Calculated properties

With r2SCAN+D3(BJ), we obtain for orthorhombic GaLa2Si2 (Immm, orthorhombic) a volume per atom of 23 Å^3/atom.
With DFT (r2SCAN), we obtain for tetragonal rutile SnO2 (-3% uniaxial strain parallel to [001]) an energy difference ΔE with respect to the unstrained lattice of 12.35 meV atom⁻¹ and a uniaxial stress σ (positive in tension) of -10.79 GPa.
Calculations on tetragonal NbGe2 (I4/mmm, tetragonal) with hybrid DFT (HSE06) (remark: doubtful: it includes the strain energy of another functional's geometry) yield a ΔE_f of -0.3 eV atom⁻¹. In the lab, NbGe2 (hexagonal, P6222) shows a formation enthalpy of -87.1 kJ/mol (298 K, derived from disproportionation temperature and thermodynamic data).
Calculations on monoclinic ZrHf3GeSi (C2, monoclinic) with PET-MAD-S 1.6 (machine-learned potential) yield a ΔE_f of -0.8 eV atom⁻¹.
Calculations on Nb4Ru (Fmmm) with hybrid DFT (HSE06) yield a calculated bandgap energy of 0.0 eV.
With ωB97X, we obtain for LiScSn2O6 (R3) (+2.4% uniaxial strain along [0001]) a calculated bandgap energy of 9.1 eV.
With BEEF-vdW, we obtain for monoclinic Cu2BeBrCl3 (Cm, monoclinic) a m_e* of 0.36 m_e.
Calculations on orthorhombic WAgCuS4 (I222, orthorhombic) with vdW-DF3-opt1 yield a volume per atom of 22 Å^3/atom.